First-principles data

| Formula | Case | Functional | Remark | ¹¹⁵In nuclear quadrupole coupling constant (C_Q) [MHz] | Asymmetry parameter η of the electric field gradient tensor |
|---|---|---|---|---|---|
| a-InGaZnO4 model prepared by cooling at 270 K/ps | In atom (bonded to 6 O; 3.76 Å from the defect) at an O vacancy holding one H (charge +1; as H on metal; the missing O was bonded to 2 In and 2 Zn; nearest metals In at 1.9 Å, In at 2.4 Å, Zn at 2.8 Å, Zn at 2.8 Å and Zn at 3.0 Å) | DFT-r2SCAN | such values missed their lab check, which had only other elements; a learned potential made the glass; the sign means little, as η is near 1 | 231 | 0.94 |